According to binary-encounter-Bethe (BEB) theory on Hartree-Fock orbitals with an ωB97M-V threshold, gaseous AuMe(N2) (name: (dinitrogen)(methyl)gold) (remark: not checked against measurements; Hartree-Fock's electronic state may differ from DFT's) has a total electron-impact ionization cross section at 70 eV of 11.4 Å², a total electron-impact ionization cross section at 100 eV of 11.4 Å², a total electron-impact ionization cross section at 200 eV of 9.38 Å², a total electron-impact ionization cross section at 500 eV of 5.71 Å² and a total electron-impact ionization cross section at 1000 eV of 3.51 Å².

At the binary-encounter-Bethe (BEB) theory on Hartree-Fock orbitals with an ωB97M-V threshold level, gaseous SiMeBr2 (name: dibromo(methyl)silicon) (remark: not checked against measurements) shows a total electron-impact ionization cross section at 70 eV of 13.7 Å², a total electron-impact ionization cross section at 100 eV of 12.9 Å², a total electron-impact ionization cross section at 200 eV of 9.69 Å², a total electron-impact ionization cross section at 500 eV of 5.44 Å² and a total electron-impact ionization cross section at 1000 eV of 3.23 Å².

According to binary-encounter-Bethe (BEB) theory on Hartree-Fock orbitals with an ωB97M-V threshold, gaseous SeMeBr (name: bromo(methyl)selenium) (remark: not checked against measurements) has a total electron-impact ionization cross section at 70 eV of 11.1 Å², a total electron-impact ionization cross section at 100 eV of 10.4 Å², a total electron-impact ionization cross section at 200 eV of 7.82 Å², a total electron-impact ionization cross section at 500 eV of 4.39 Å² and a total electron-impact ionization cross section at 1000 eV of 2.61 Å².

At the binary-encounter-Bethe (BEB) theory on Hartree-Fock orbitals with an ωB97M-V threshold level, gaseous C(OH) (name: hydroxocarbon) (remark: not checked against measurements) shows a total electron-impact ionization cross section at 70 eV of 3.56 Å², a total electron-impact ionization cross section at 100 eV of 3.58 Å², a total electron-impact ionization cross section at 200 eV of 2.99 Å², a total electron-impact ionization cross section at 500 eV of 1.83 Å² and a total electron-impact ionization cross section at 1000 eV of 1.13 Å².

At the binary-encounter-Bethe (BEB) theory on Hartree-Fock orbitals with an ωB97M-V threshold level, gaseous BiCl (name: bismuth monochloride) (remark: not checked against measurements) shows a total electron-impact ionization cross section at 70 eV of 8.35 Å², a total electron-impact ionization cross section at 100 eV of 7.63 Å², a total electron-impact ionization cross section at 200 eV of 5.54 Å², a total electron-impact ionization cross section at 500 eV of 3.04 Å² and a total electron-impact ionization cross section at 1000 eV of 1.79 Å².

According to binary-encounter-Bethe (BEB) theory on Hartree-Fock orbitals with an ωB97M-V threshold, gaseous SnHF (name: fluorohydridotin) (remark: not checked against measurements) has a total electron-impact ionization cross section at 70 eV of 5.18 Å², a total electron-impact ionization cross section at 100 eV of 4.98 Å², a total electron-impact ionization cross section at 200 eV of 3.94 Å², a total electron-impact ionization cross section at 500 eV of 2.33 Å² and a total electron-impact ionization cross section at 1000 eV of 1.42 Å².

According to binary-encounter-Bethe (BEB) theory on Hartree-Fock orbitals with an ωB97M-V threshold, gaseous Re(O)Me (name: methyloxorhenium) (remark: not checked against measurements; Hartree-Fock's electronic state may differ from DFT's) has a total electron-impact ionization cross section at 70 eV of 9.29 Å², a total electron-impact ionization cross section at 100 eV of 9.13 Å², a total electron-impact ionization cross section at 200 eV of 7.41 Å², a total electron-impact ionization cross section at 500 eV of 4.45 Å² and a total electron-impact ionization cross section at 1000 eV of 2.72 Å².

According to binary-encounter-Bethe (BEB) theory on Hartree-Fock orbitals with an ωB97M-V threshold, gaseous SiHClI (name: chloroiodosilyl radical) (remark: not checked against measurements) has a total electron-impact ionization cross section at 70 eV of 11.6 Å², a total electron-impact ionization cross section at 100 eV of 10.8 Å², a total electron-impact ionization cross section at 200 eV of 7.93 Å², a total electron-impact ionization cross section at 500 eV of 4.39 Å² and a total electron-impact ionization cross section at 1000 eV of 2.59 Å².

According to binary-encounter-Bethe (BEB) theory on Hartree-Fock orbitals with an ωB97M-V threshold, gaseous CClBrI2 (name: bromochlorodiiodomethane) (remark: not checked against measurements) has a total electron-impact ionization cross section at 70 eV of 18.4 Å², a total electron-impact ionization cross section at 100 eV of 17.1 Å², a total electron-impact ionization cross section at 200 eV of 12.8 Å², a total electron-impact ionization cross section at 500 eV of 7.12 Å² and a total electron-impact ionization cross section at 1000 eV of 4.23 Å².

At the binary-encounter-Bethe (BEB) theory on Hartree-Fock orbitals with an ωB97M-V threshold level, gaseous Al(CF3) (name: (trifluoromethyl)aluminium) (remark: not checked against measurements) shows a total electron-impact ionization cross section at 70 eV of 7.12 Å², a total electron-impact ionization cross section at 100 eV of 7.26 Å², a total electron-impact ionization cross section at 200 eV of 6.25 Å², a total electron-impact ionization cross section at 500 eV of 3.97 Å² and a total electron-impact ionization cross section at 1000 eV of 2.49 Å².

At the binary-encounter-Bethe (BEB) theory on Hartree-Fock orbitals with an ωB97M-V threshold level, gaseous ZnCl(NSi2H6) (name: chloro(disilylamido)zinc) (remark: not checked against measurements) shows a total electron-impact ionization cross section at 70 eV of 15.1 Å², a total electron-impact ionization cross section at 100 eV of 14.6 Å², a total electron-impact ionization cross section at 200 eV of 11.6 Å², a total electron-impact ionization cross section at 500 eV of 6.93 Å² and a total electron-impact ionization cross section at 1000 eV of 4.28 Å².

At the binary-encounter-Bethe (BEB) theory on Hartree-Fock orbitals with an ωB97M-V threshold level, gaseous Ge(SH)3 (name: tris(sulfanyl)germanium) (remark: not checked against measurements) shows a total electron-impact ionization cross section at 70 eV of 15.0 Å², a total electron-impact ionization cross section at 100 eV of 14.0 Å², a total electron-impact ionization cross section at 200 eV of 10.3 Å², a total electron-impact ionization cross section at 500 eV of 5.74 Å² and a total electron-impact ionization cross section at 1000 eV of 3.40 Å².